Simulation summary

ordered Cd0.6Zn0.4S (Imm2, No. 44), (100) facet, 5.9 Å slab by GGA-PBEsol -> surface energy per unit area 0.5 J/m²